{"formula": "Ag4In4TeSe7", "sg": "P1", "xc": "hybrid DFT (HSE06)", "remark": "doubtful: it includes the strain energy of another functional's geometry", "energy of mixing from AgInTe2 and AgInSe2 in the P21 structure [meV/atom]": 1.682}